Crystal, Space group, System, Theory, Remark, Surface energy σ [J/m2], observed
(001) NiTiGe surface, Pnma, film 3.5 angstroms in thickness, SevenNet-l3i5 (machine-learned potential), -, 1.61, -
PbSnSe2, R-3m, "(11-20) surface, 6.5 Å film", optB88-vdW, -, 0.63, -
(11-20) CuIr surface, P-6m2, film 6.6 angstroms in thickness, WC, doubtful: it includes the strain energy of another functional's geometry, 2.64, -
rock-salt MgS, Fm-3m, "(110) surface, 20.1 Å film", PBEsol, -, 1.03, -
(11-20) Cd2PI surface, R3m, film 6.5 angstroms in thickness, r2SCAN, doubtful: it includes the strain energy of another functional's geometry, 0.29, -
LaNiBN, P4/nmm, "(100) surface, 3.7 Å film", PBE, doubtful: it includes the strain energy of another functional's geometry, 1.43, -
(101) Ga2NiSe4 surface, I-42m, film 14.8 angstroms in thickness, PET-OMat-S (machine-learned potential), -, 0.40, -
(010) WHfO4 surface, Cmmm, film 6.9 angstroms in thickness, LDA, doubtful: it includes the strain energy of another functional's geometry, 1.22, -
(11-20) NiTeSe surface, P3m1, film 3.7 angstroms in thickness, LDA, -, 0.67, -
(10-10) In2YN3 surface, P-3m1, film 8.9 angstroms in thickness, PET-MAD-S 1.6 (machine-learned potential), -, 2.56, -
(110) Al surface, Fm-3m, film 7.1 angstroms in thickness, PBE, doubtful: it includes the strain energy of another functional's geometry, 0.96, "Al (Fm-3m): mean surface energy 1.14 J/m² (at 23-32% of melting temperature, possibly oxidized surface, void annealing)"
(110) Fe surface, Fm-3m, film 3.6 angstroms in thickness, revPBE, doubtful: it includes the strain energy of another functional's geometry, 2.94, "Fe (phase not stated): mean surface energy 2 J/m² (high temperature, creep of wires)"